{"formula": "monoclinic ZrO2", "sg": "P21/c", "case": "Y on Zr's site, charge -1, atom: Zr with 7 O at 2.00 to 2.28 Å, 4.0 Å from the defect", "xc": "HSE06 ΔSCF on r²SCAN geometries", "remark": "such values missed their lab check, which had only other elements", "core-level Zr 3d binding-energy shift (relative to the perfect crystal) [eV]": -0.28}
{"formula": "amorphous ZrO2/amorphous Al2O3 heterostructure", "case": "Zr atom (bonded to 1 H at 1.89 Å and 6 O at 2.08 to 2.33 Å; bonded to the added H; 1.6 Å into the amorphous ZrO2 from the interface) at interstitial H (charge -1; 0.3 Å into the amorphous ZrO2 from the interface) in a stack", "xc": "PBEsol ΔSCF on HSE06 geometries", "remark": "atoms' shifts narrowly missed their lab check; one small model of the interface", "core-level Zr 3d binding-energy shift (relative to the mean line inside the amorphous ZrO2 without the defect) [eV]": -0.47, "initial-state part of the Zr 3d shift (relative to the mean line inside the amorphous ZrO2 without the defect) [eV]": -0.41, "final-state (screening) part of the Zr 3d shift (relative to the mean line inside the amorphous ZrO2 without the defect) [eV]": -0.06}